DFT results

Within r2SCAN+rVV10, an AsInKSbZn(5 1 1) slab (Pnma, #62) is found to have a surface energy of 0.59 J/m².
V2O5 (divanadium pentoxide) (P4/n, #85) (temperature: 300) was studied in r2SCAN+rVV10, where its lattice thermal conductivity in its best direction at 300 K by the Boltzmann equation in r2SCAN equals 5.80 W/(m K), its mean lattice thermal conductivity with one isotope of each element at 300 K by the Boltzmann equation in r2SCAN equals 4.63 W/(m K), its share of the heat-carrying phonons' scattering that is by four-phonon collisions at 300 K by the Boltzmann equation in r2SCAN equals 11.0 %, its free path beyond which half of the heat is carried at 300 K by the Boltzmann equation in r2SCAN equals 18.5 nm, its lattice thermal conductivity along a at 300 K by the Boltzmann equation in r2SCAN equals 5.80 W/(m K) and its lattice thermal conductivity along b at 300 K by the Boltzmann equation in r2SCAN equals 5.80 W/(m K). Experiment gives V2O5 (Pmmn) a thermal conductivity of 4.4 W/(m K) (298 K).
Within r2SCAN, hexagonal Sb2Te (P-3m1) is found to have a density of 6.22 g/cm³, a cohesive energy of 2.52 eV/atom and a states at Fermi level of 0.047 per eV per atom.
Within isotropic Eliashberg theory in r2SCAN, ordered Zr0.5Ti0.5N (I41/amd, #141) (spin-orbit: if heavy) is found to have a superconducting temperature by isotropic Eliashberg theory of 16.6 K.